Calculated properties

Q: What does BLYP give for the (100) surface of Co3Si (I4/mmm) (7.1 Å film)?
A: The work function is 4.1 eV.